Computed values

According to HSE06, O vacancy with added F near the amorphous La2O3/amorphous SiO2 interface (0.5 Å into the amorphous La2O3 from interface 1) (remark: one site in one model) has a total spin moment in charge state -1 of 0.00 Bohr magnetons, a closest-neighbor bond length of the F atom, to La, charge state -1 of 2.427 angstrom and an IAO-based partial atomic charge on F at total charge -1 of -0.47 e.
At the r2SCAN + harmonic transition-state theory level, Ar diffusing interstitially in TiAlN2 [I4_1/amd] (at rest Ar takes a site of N and pushes that atom out, in the fastest direction, within the (001) plane) (remark: not checked against measurements; the small cell strains the interstitial, raising its energy; the small cell strains the saddle, raising its energy; most of the impurity would be trapped at vacancies, so a measured diffusivity would be lower) shows a log10 diffusivity (m²/s, T = 100 °C) of -39.1, a log10 diffusivity (m²/s, T = 400 °C) of -24.8, a log10 diffusivity (m²/s, T = 800 °C) of -18.1, a diffusion E_a (local Arrhenius slope, 400 °C) of 2.39 eV and a log10 D_0 (D_0 in m²/s, T = 400 °C) of -6.9.
At the r2SCAN + T-matrix and Boltzmann transport level, Er substituting for Ga in zincblende gallium(III) antimonide [F-43m] (neutral, Er relaxed off the site, like an interstitial beside a vacancy, 1e20 defects/cm³) (remark: this method missed its lab check) shows a mean rate of pure mass-difference scattering of phonons by defects at 0.5 THz of 0.041 ns⁻¹, a mean rate of pure mass-difference scattering of phonons by defects at 1 THz of 1.5 ns⁻¹, a mean rate of pure mass-difference scattering of phonons by defects at 1.5 THz of 31 ns⁻¹, a mean rate of pure mass-difference scattering of phonons by defects at 2 THz of 16 ns⁻¹ and a mean rate of pure mass-difference scattering of phonons by defects at 3 THz of 2.9 ns⁻¹.
At the r2SCAN+rVV10 on rev-vdW-DF2 geometries level, an ordered monolayer of the amine C4H11N (R-NH2 → RNH2*, R = butyl) on clean Ta-terminated θ-TaN(0001) (4.48 molecules per nm², 1 per cell) (remark: this kind of calculation missed its lab check; such changes were mostly too negative) shows an overlayer-induced change in work function ΔW of -2.99 eV.
At the PBEsol level, Nb at the symmetric [1-100] tilt grain boundary with (11-23) boundary plane in hcp Ru (one solute atom per 0.83 nm²) (remark: only its sign in r2SCAN was checked against measurements) shows a solute-induced change in the work of separation per solute atom in the Rice-Wang model, lowest-energy site on either fracture surface (negative = embrittling) of 0.19 eV.
At the LAK on r2SCAN geometries level, an O atom (bonded to 4 In; 3.61 Å from the defect) at an O vacancy (charge +2; the missing O was bonded to 3 In and 1 Zn; nearest metals In at 2.3 Å, In at 2.5 Å, In at 2.6 Å, In at 2.8 Å and Zn at 2.9 Å) in amorphous oxide of In and Zn in the atomic ratio 2:1 (remark: such values missed their lab check; a learned potential made the glass; includes a lasting rearrangement of the glass) shows a C_Q(¹⁷O) of 2.03 MHz.
At the optB86b-vdW level, a bilayer of GaSe-type GaInS2 (S-Ga-In-S from the bottom) on SnSe2 in AbC CbbC stacking (sites lettered from the bottom, anions in capitals, strained to a common lattice) (remark: not checked against measurements) shows a potential step (top vacuum minus bottom vacuum) of -213.4 mV.
According to r2SCAN+rVV10//rev-vdW-DF2, solid Fe2(C2H4OSe2)(CO)6 (C2H4OSe2 has SMILES [Se-]COC[Se-]) (molecular crystal, space group P21, 2 formula units per primitive cell, an ordered model of a disordered crystal) (remark: the same calculation in rev-vdW-DF2 missed its lab check on differences between like compounds; melting and decomposition are ignored) has a log10 of the vapor pressure in Pa at 25 °C of -2.3, a log10 of the vapor pressure in Pa at 75 °C of 0.5, a log10 of the vapor pressure in Pa at 125 °C of 2.5 and a T_sub(P_vap = 1 Torr) of 387 K.
At the binary-encounter-Bethe (BEB) theory on G0W0 levels//ωB97X-D3(BJ) level, gaseous Zn(iPr) (name: isopropylzinc) (remark: this method missed its lab check) shows a peak electron-impact TICS of 12.6 Å².
At the LAK on r2SCAN geometries level, a Zn atom (bonded to 4 O; 3.90 Å from the defect) at interstitial H (charge -1; as a hydroxyl; nearest metals Ga at 2.4 Å, Ga at 2.5 Å, In at 2.6 Å, Ga at 2.8 Å and In at 3.2 Å) in In-Ga-Zn oxide (amorphous, 2:3:1 metal atomic ratio) (remark: such values missed their lab check; a learned potential made the glass; the structure isn't a minimum in HSE06; metals trap two of the electrons, and in HSE06 such forms are almost never as stable as charge +1; the sign means little, as η is near 1) shows a ⁶⁷Zn C_Q of 8.1 MHz.
According to optB86b-vdW, a bilayer of WSiGeN4 (N-Si-N-W-N-Ge-N from the bottom) in AbBcBbA BcCaCcB stacking (sites lettered from the bottom, anions in capitals) (remark: not checked against measurements) has a valence-band maximum (VBM) vs. vacuum above the slab of -5.670 eV and a CBM vs. vacuum (top surface) of -4.391 eV.
At the r2SCAN with HSE06 band edges level, Cd substituting for Ba in rhombohedral barium titanium oxide [R3m] (with the pure elements as reservoirs) (remark: not checked against measurements) shows a defect formation energy at mid-gap of 5.33 eV and an equilibrium charge state for a mid-gap Fermi level of 0.00 e.